First-principles data

methylated amorphous SiO2 (a model of SiOCH), with 2.8 Si-CH3 and 1.4 OH per nm², tricarbonyl(trimethylenemethane)ruthenium adsorbed on a full inhibitor layer of (dimethylamino)trimethylsilane (bound by SiMe3(NMe2) + H* → SiC3H9* + C2H7N; 0.7 per nm²), 1.45 nm² cell by ωB97M-V//r2SCAN+rVV10 (remark: not checked against measurements; one patch of a glass that a learned potential made; the slab may have a lower form) -> non-dissociative adsorption energy (negative if bound) -0.58 eV